Computed values

PBEsol Born charges predicts that the cell's unreacted Si-H bonds (8, held in place) around the step AsH3(g) → AsH2* + H* (at two bonded surface atoms (bare Si and bare Si)) on otherwise H-passivated (110) surface of Si (computational cell 1.3 nm² in area) (remark: not checked against measurements; rough, from few k-points) has a total IR intensity of their stretching modes before the reaction step (electric field normal to the surface) of 58 km/mol.
PBEsol Born charges predicts that the cell's unreacted O-H bonds (4, held in place) around the step O-H* + Si(nPr)Cl3 → O-Si(nPr)Cl2* + HCl on OH-terminated amorphous SiO₂ (4.1 OH nm⁻²) (computational cell 1.5 nm² in area) (remark: not checked against measurements; one small patch, and a learned potential made the glass; the product may have lower forms; rough, from few k-points) has a post-reaction IR intensity summed over their stretching modes, with the field perpendicular to the surface of 33 km/mol.